{"compound": "H2P2ZrO6", "space_group": "P-3m1", "system": "sheet, 2 layers", "method": "PBE+D3(BJ)", "out-of-plane distance between the outermost atoms [Å]": 11.51, "average interlayer spacing [Å]": 5.415}
{"compound": "VSiC2", "space_group": "R3m, rhombohedral", "method": "PET-OMat-S (machine-learned potential)", "lowest optical phonon frequency at Γ (imaginary shown as negative) [cm^-1]": 164.8}
{"compound": "dhcp Cu", "system": "(0001)-oriented surface, 10.4 Å slab", "method": "PET-OMAD-S (machine-learned potential)", "specific surface energy [J m-2]": 1.63, "observed": "Cu (Fm-3m): mean surface energy = 1.73 J/m² (at high temperature, zero creep)"}
{"compound": "ordered Ba2Zr0.5Ti0.5SnO6", "space_group": "I4/mmm, tetragonal", "method": "DFT (PBE)", "ΔE_f [eV atom⁻¹]": -2.68}
{"compound": "ordered InSe0.5S0.5", "space_group": "R3m, rhombohedral", "system": "two-dimensional (2D) nanosheet, 1-layer-thick film", "method": "PET-MAD-S 1.6+D3(BJ) (machine-learned potential)", "cleaving energy [J m-2]": 0.31}
{"compound": "ordered Sc0.5Al0.5N", "space_group": "I41/amd, tetragonal", "method": "rev-vdW-DF2", "remark": "doubtful: it includes the strain energy of another functional's geometry", "ΔE_f [eV atom⁻¹]": -1.67}
{"compound": "ordered InP0.5Sb0.5", "space_group": "P3m1, trigonal", "method": "PET-OMAD-S+D3(BJ) (machine-learned potential)", "cell volume per atom [Å³/atom]": 28.8}
{"compound": "WZ AlAs", "system": "(10-10)-oriented surface, 3.5 Å slab", "method": "r2SCAN meta-GGA", "calculated minimum direct band gap [eV]": 2.963, "observed": "bulk AlAs (F-43m): smallest direct gap = 3.13 eV (Γ point)"}
{"compound": "ordered GaSe0.75S0.25", "space_group": "P3m1, trigonal", "system": "neutral V_Ga (site 1 of 4), 32-atom supercell", "method": "PBE+D3(BJ)", "average outward movement of the atoms coordinating the defect site [Å]": -0.619, "largest host-atom relaxation distance [Å]": 1.185}
{"compound": "HfSiO4", "space_group": "Cmmm", "system": "(010) surface, 6.5 Å film", "method": "r²SCANh", "valence band maximum below the vacuum level [eV]": 8.25}
{"compound": "BAlN2", "space_group": "Pmn21, orthorhombic", "method": "DFT (PBEsol)", "ΔE_f [eV atom⁻¹]": -1.16}
{"compound": "intermetallic Fe2Ni3", "space_group": "Immm, orthorhombic", "method": "EAM (force field)", "lowest optical phonon frequency at Γ (imaginary shown as negative) [cm^-1]": 65.00}
{"compound": "BiSbTe3", "space_group": "Immm, orthorhombic", "system": "As_Te (next to 4 Bi and 2 Sb), 16.7% As substitution", "method": "PBEsol+D3(BJ)", "density of states within about 0.4 eV of the Fermi energy [states/eV per atom]": 0.555}
{"compound": "PbCdSeTe", "space_group": "R3m, rhombohedral", "system": "(11-20)-oriented surface, 6.5 Å slab", "method": "DFT-LDA", "CBM depth below vacuum [eV]": 3.55}
{"compound": "InGaSe2", "space_group": "P-3m1", "system": "sheet, 1 layer", "method": "PBEsol+D3(BJ)", "remark": "doubtful: it includes the strain energy of another functional's geometry", "ΔE_f [eV atom⁻¹]": -0.39}
{"compound": "PdAu", "space_group": "R-3m", "system": "under +1% of biaxial strain in the (0001) plane ({111} on the underlying cubic axes)", "method": "DFT (PBEsol)", "a [Å]": 2.846, "length of lattice vector c [Å]": 13.59}
{"compound": "Ti2WGe6 (titanium tungsten germanide)", "space_group": "C222, orthorhombic", "method": "PET-MAD-S 1.6 (machine-learned potential)", "ΔE_f [eV atom⁻¹]": -0.22}
{"compound": "intermetallic ReRu", "space_group": "R-3m, rhombohedral", "system": "neutral Re_Ru, 32-atom supercell", "method": "DFT (PBEsol)", "average outward movement of the atoms coordinating the defect site [Å]": 0.009, "largest host-atom relaxation distance [Å]": 0.013}
{"compound": "Tl2SbBi", "space_group": "P4/mmm, tetragonal", "system": "Se_Bi, 1-in-8 replacement", "method": "optB88-vdW", "remark": "doubtful: it includes the strain energy of another functional's geometry", "substitution energy [eV]": -0.29}
{"compound": "InGaAlP3 (indium gallium aluminum phosphide)", "space_group": "Imm2, orthorhombic", "system": "(010)-oriented surface, 5.9 Å slab", "method": "DFT (PBEsol)", "valence band maximum below the vacuum level [eV]": 5.33}
{"compound": "RbLuO2 (rubidium lutetium oxide)", "space_group": "R-3m, rhombohedral", "system": "neutral V_Lu, pure-element reservoirs, 28-atom supercell", "method": "MACE-MPA-0 (machine-learned potential)", "defect formation enthalpy ΔH_f [eV]": 12.81}
{"compound": "YSc2InN4", "space_group": "I-4m2", "system": "Zn substituting for In, 1 in 4", "method": "DFT (PBE)", "a [Å]": 4.655, "length of lattice vector c [Å]": 9.343, "average distance from the dopant site to its 6 nearest neighbors [Å]": 2.368, "ΔV/V (per-atom volumes) [%]": -0.926}
{"compound": "ScAl2N3 (scandium aluminum nitride)", "space_group": "P-3m1, trigonal", "system": "(0001)-oriented surface, 12.7 Å slab", "method": "HSE06 hybrid DFT", "calculated minimum direct band gap [eV]": 3.739}
{"compound": "MgSn3O4 (magnesium tin oxide)", "space_group": "Amm2, orthorhombic", "method": "rVV10", "ΔE_f [eV atom⁻¹]": -1.68}